Calculated properties

## HSnPO3 in #9, 2D sheet, layer number N = 1
rev-vdW-DF2 results
electron affinity χ: 2.3 eV

## TaPbSi2C2Ge2 in #3
WC results
remark: doubtful: the average over energy may be far from the value at the Fermi level itself, and can even change the other way
DOS within ~0.4 eV of E_F: 0.337 states/eV per atom

## ScSi2NbO8 in I-4m2, neutral Nb-on-Si antisite (site 1 of 2), 36-atom cell
PBEsol results
average nearest-neighbor outward relaxation at the defect site: 0.164 Å
maximum host-atom displacement: 0.183 Å

## TiSiC2 in #160, neutral titanium vacancy (V_Ti), periodic cell with 28 atoms
r2SCAN results
remark: doubtful
net spin magnetization integrated over the cell: 2 Bohr magnetons